Zn<sub>3</sub>Hg<sub>2</sub>Se<sub>2</sub>Te<sub>3</sub> (R3m, #160), (11-20) facet, 8.6-Å-thick slab by BEEF-vdW => EA 4.47 eV
MgBe<sub>2</sub>Te<sub>3</sub> (magnesium beryllium telluride) (Cc, #9), (010) facet, 18.9-Å-thick slab by DFT-PBEsol => EA 3.43 eV